Computed values

At the DFT-r2SCAN level, cubic BeCo₂O₄ (No. 227) shows a density of 5.62 g/cm³, an energy above competing phases of 18 meV/atom and a cohesive energy of 5.30 eV/atom.
According to DFT-r2SCAN, orthorhombic Zn₂TiO₄ (No. 74) has a density of 5.34 g/cm³, an energy above competing phases of 31 meV/atom and a cohesive energy of 5.05 eV/atom. Measurements on Zn2TiO4 (spinel, Fd-3m) find a density of 5.12 g/cm³.
According to DFT-r2SCAN, rhombohedral NaLi₄H₅ (No. 166) has a density of 1.01 g/cm³, an energy above competing phases of 31 meV/atom and a cohesive energy of 2.31 eV/atom.
According to DFT-r2SCAN, trigonal BaTa₂O₆ (No. 162) has a density of 7.02 g/cm³, an energy above competing phases of 17 meV/atom and a cohesive energy of 7.15 eV/atom. In experiments on BaTa2O6 (hexagonal, P6/mmm), the density is 7.65 g/cm³ (experimental density).
At the DFT-r2SCAN level, triclinic CuRhTa₂S₄ (No. 2) (NSP calculation) shows a density of 7.48 g/cm³, a cohesive energy of 5.46 eV/atom and a states at Fermi level of 0.029 per eV per atom.
At the DFT-PBE level, tetragonal RbLu₄In₅ (No. 123) shows a density of 8.02 g/cm³, an energy above competing phases of 46 meV/atom, a cohesive energy of 3.20 eV/atom and a states at Fermi level of 0.59 per eV per atom.
At the DFT-r2SCAN level, tetragonal La₂Pt₂Pb (No. 127) shows a density of 11.50 g/cm³, an energy above competing phases of -36 meV/atom, a cohesive energy of 5.56 eV/atom and a states at Fermi level of 0.46 per eV per atom.
According to DFT-r2SCAN, LaCoSi (P4/nmm) has a density of 6.18 g/cm³, an energy above competing phases of -69 meV/atom, a cohesive energy of 5.08 eV/atom and a states at Fermi level of 0.30 per eV per atom.
According to r2SCAN+rVV10, rhombohedral AuSb₂Te₄ (No. 160) has a density of 7.58 g/cm³, a cohesive energy of 2.81 eV/atom and a states at Fermi level of 0.437 per eV per atom.
At the DFT (LDA) level, hexagonal Ti₃Nb₂Sn₃ (No. 193) shows a density of 7.58 g/cm³ and a states at Fermi level of 0.83 per eV per atom.
According to DFT-r2SCAN, cubic SnSi₁₀N₁₂ (No. 217) has a density of 3.42 g/cm³ and a cohesive energy of 5.76 eV/atom.
At the DFT-r2SCAN level, orthorhombic BaSrCuSi (No. 59) shows a density of 4.50 g/cm³, an energy above competing phases of 68 meV/atom, a cohesive energy of 3.39 eV/atom and a states at Fermi level of 0.55 per eV per atom.
According to r2SCAN+rVV10, RbTa3SnSb4 (P6/mmm) has a density of 7.86 g/cm³, an energy above competing phases of 26 meV/atom, a cohesive energy of 4.76 eV/atom and a states at Fermi level of 0.22 per eV per atom.
At the DFT-PBE level, CoNiGa2Ge (P3m1) shows a density of 7.77 g/cm³, an energy above competing phases of 11 meV/atom, a cohesive energy of 4.05 eV/atom and a states at Fermi level of 0.31 per eV per atom.
At the optB86b-vdW level, monoclinic TlSn₂F₅ (No. 11) shows a density of 5.76 g/cm³ and an energy above competing phases of 33 meV/atom.
According to rev-vdW-DF2, rhombohedral CsTaO₃ (No. 148) has a density of 6.72 g/cm³ and an energy above competing phases of 30 meV/atom.